Computed values

| Crystal | Case | Theory | Remark | Result |
|---|---|---|---|---|
| B at the Σ7 (21$\bar{3}$0)[0001] STGB in hcp Ru | areal solute density 1.64 atoms/nm² | RPBE | the same calculation in r2SCAN missed its lab check | min. E$_{seg}$, E(most stable segregation site) − E(most stable site in bulk Ru) -1.76 eV |
| isolated neutral Be–Y diatomic system | lowest-energy spin-unrestricted solution found | scalar-relativistic MP2 | unlike r2SCAN's | net number of unpaired spins at a separation of 0.25 Å 1 |
| gaseous HfCl4 | name: hafnium tetrachloride | PBE0-D3(BJ)//ωB97X-D3(BJ) | not checked against measurements | VIE 11.47 eV; adiabatic ionization energy 11.23 eV; EA_vert 0.54 eV; AEA 1.12 eV; vertical detachment energy of the anion 2.31 eV |
| gaseous AsFCl2 | name: dichlorofluoroarsine | ωB97M-V//ωB97X-D3(BJ) | not checked against measurements | adiabatic ionization energy 10.84 eV; AEA 1.62 eV; vertical detachment energy of the anion 3.79 eV |
| elementary step CH$_3$CCCCH$_2$* + O* → CH$_3$CCCCH* + OH* on Mo(110) | - | r2SCAN+rVV10//rev-vdW-DF2 | not checked against measurements | reaction energy for separately adsorbed reactants and products 0.30 eV |
| C6H6 adsorbed on Ir(211) | - | optB88-vdW//rev-vdW-DF2 | the same calculation in rev-vdW-DF2 missed its lab check on binding energies | adsorption free energy in the harmonic approximation at 200 °C and 10 Pa -1.15 eV; adsorption free energy in the harmonic approximation at 300 °C and 10 Pa -0.88 eV; adsorption free energy in the harmonic approximation at 400 °C and 10 Pa -0.61 eV |
| dissociation of adsorbed cyclo[C(CCH$_3$)CCHCHCH] into cyclo[C(CCH$_2$)CCHCHCH]* and H* on Al/Ni-terminated NiAl(110) | - | optB88-vdW//rev-vdW-DF2 | not checked against measurements | reaction energy for separately adsorbed reactants and products 0.14 eV |
| monoclinic HfO2(001) on amorphous SiO2 | Hf atom (bonded to 6 O at 2.02 to 2.32 Å and 1 Hf at 3.73 Å; 2.1 Å from the defect's centre; 1.4 Å into the monoclinic HfO2 from the interface) at an O vacancy (charge 0; 1.8 Å into the monoclinic HfO2 from the interface) in a stack | PBEsol ΔSCF on HSE06 geometries | atoms' shifts narrowly missed their lab check; one small model of the interface; the frozen core made Hf's shifts 21% too large in test molecules | Hf 4f BE shift vs. the mean BE inside defect-free m-HfO$_2$ -0.26 eV; Hf 4f binding-energy shift excluding final-state screening, referenced to the average inside monoclinic HfO$_2$ without the defect 0.14 eV; core-hole screening contribution to the Hf 4f binding energy shift, referenced to the average over interior sites of defect-free m-HfO$_2$ -0.40 eV |
| polar orthorhombic (Pca21) HfO2 with Si on 6.25% of the cation sites, with the dopants filling adjacent cation planes in turn, normal to the polar phase's b axis | stress-free, Hf30Si2O64 cell, uniform polarization reversal through the tetragonal structure | DFT (PBEsol) | not checked against measurements | switching barrier E$_b$ 6.4 meV per formula unit; reaction energy of polarization switching, E$_{final}$ − E$_{initial}$, without dopant rearrangement 0.6 meV per formula unit; switched charge density along c divided by two (P$_s$) 43.1 μC/cm2 |
| Si-terminated fluorite CoSi2(111) with an ordered adlayer of one O atom per primitive surface cell | cut with its top layer 0.77 Å above the next (Co) layer, primitive surface cell | r2SCAN meta-GGA | the layer's order was imposed | mean Co-O bond length between added atoms and substrate 2.00 Å; mean Si-O bond length between added atoms and substrate 1.59 Å |
| gaseous RhBr4 | name: rhodium tetrabromide | ωB97M-V//ωB97X-D3(BJ) | not checked against measurements | adiabatic ionization energy 9.37 eV; EA_vert 4.15 eV |
| indium gallium oxide (amorphous, 2 In per 1 Ga) | In atom (with a share of the trapped electrons; neighbours O at 2.10, 2.14, 2.16 and 2.32 Å; nearest metal In at 2.79 Å; 2.38 Å from the defect) at interstitial H (charge -1; as a hydroxyl; nearest metals Ga at 2.4 Å, In at 2.4 Å, Ga at 2.4 Å, In at 2.7 Å and Ga at 2.7 Å) | HSE06 ΔSCF on r2SCAN geometries | not checked against measurements; a learned potential made the glass; the structure isn't a minimum in HSE06; metals trap two of the electrons, and in HSE06 such forms are almost never as stable as charge +1; without the cell's charged background, about 0.2 eV higher per unit of positive charge | E$_B$(In 3d) − ⟨E$_B$(In 3d, defect-free film)⟩ -0.10 eV |